formula	method	remark	result
Ni on free-standing pristine graphene under +6% biaxial strain (tensile)	rev-vdW-DF2 on r2SCAN+rVV10 geometries	not checked against measurements	penetration barrier through the sheet from the landing site 3.13 eV
single Ca atom on a freestanding 1L graphene sheet with no defects	rev-vdW-DF2 on r2SCAN+rVV10 geometries	not checked against measurements; assumes that the spin changes freely	penetration barrier through the sheet from the landing site 10.78 eV
single Ir atom on free-standing monolayer 1H-WS2 with one S of the top layer substituted by O	HSE06+rVV10 on r2SCAN+rVV10 geometries	not checked against measurements	energy barrier for penetration through the sheet from above, measured from the landing site 2.73 eV; energy barrier for penetration through the sheet from below, measured from the landing site 3.25 eV
V on free-standing 1L h-BN with an H-passivated single-ring hexavacancy, one H on each of its 6 edge atoms	HSE06+rVV10 on r2SCAN+rVV10 geometries	not checked against measurements	penetration barrier through the sheet from the landing site 0.60 eV
single Au atom on free-standing 1L 1H-MoS2 with one S vacancy in the upper face at ε = +2% (biaxial tension)	HSE06+rVV10 on r2SCAN+rVV10 geometries	not checked against measurements	energy barrier for penetration through the sheet from above, measured from the landing site 5.04 eV; energy barrier for penetration through the sheet from below, measured from the landing site 2.88 eV
single Ag atom on unsupported monolayer hexagonal BN with one B vacancy at 2% equibiaxial tensile strain	HSE06+rVV10 on r2SCAN+rVV10 geometries	not checked against measurements; assumes that the spin changes freely; leaving the opening costs more	penetration barrier through the sheet from the landing site 1.30 eV
In adatom on free-standing 1L 1H-MoS2 with a V_Mo + 3V_S defect complex of adjacent sites, cut from the upper face	HSE06+rVV10 on r2SCAN+rVV10 geometries	not checked against measurements; leaving the opening costs more	energy barrier for penetration through the sheet from above, measured from the landing site 0.54 eV; energy barrier for penetration through the sheet from below, measured from the landing site 0.51 eV
one Sb atom on suspended single-layer 1T-SnS2 with a closest-spaced pair of V_S, one per face	r2SCAN+rVV10	not checked against measurements	penetration barrier through the sheet from the landing site 1.95 eV; cross-layer diffusion barrier from the global-minimum site 2.11 eV
isolated Nb atom on a suspended pristine 1T-TiS2 monolayer	RPBE on r2SCAN+rVV10 geometries	not checked against measurements; a trap on the path costs more to leave	penetration barrier through the sheet from the landing site 1.12 eV
one Mg atom on free-standing monolayer 1H-MoSe2 with one Mo vacancy	r2SCAN+rVV10	not checked against measurements; the atom falls into the opening, which then holds it; leaving the opening costs more	penetration barrier through the sheet from the landing site 0.00 eV
single Ti atom on free-standing ML 1H-MoSe2 with a pair of nearest-neighbour vacant Se columns	HSE06+rVV10 on r2SCAN+rVV10 geometries	not checked against measurements; leaving the opening costs more	penetration barrier through the sheet from the landing site 0.48 eV; cross-layer diffusion barrier from the global-minimum site 0.66 eV
isolated Co atom on defective free-standing ML 1T-SnS2 (one V_S, upper S sublayer)	RPBE on r2SCAN+rVV10 geometries	not checked against measurements; from below, a trap on the path costs more to leave	energy barrier for penetration through the sheet from above, measured from the landing site 1.44 eV; energy barrier for penetration through the sheet from below, measured from the landing site 2.16 eV
one Mn atom on free-standing pristine graphene, at 4% biaxial tension	r2SCAN+rVV10	not checked against measurements; assumes that the spin changes freely	penetration barrier through the sheet from the landing site 5.63 eV
one Sb atom on suspended single-layer 1T-PtSe2 with a closest-spaced pair of V_Se, one per face	rev-vdW-DF2 on r2SCAN+rVV10 geometries	not checked against measurements; leaving the opening costs more	penetration barrier through the sheet from the landing site 1.63 eV
Cr single atom on defective free-standing 1H-MoS2 monolayer with a seven-atom vacancy (1 Mo + its 6 S neighbours)	r2SCAN+rVV10	not checked against measurements; the empty opening is metastable; the atom falls into the opening, which then holds it; leaving the opening costs more	penetration barrier through the sheet from the landing site 0.00 eV
one Sb atom on free-standing monolayer 1H-MoS2 with two S vacancies, one in each face and as close as they can be	rev-vdW-DF2 on r2SCAN+rVV10 geometries	not checked against measurements	penetration barrier through the sheet from the landing site 3.71 eV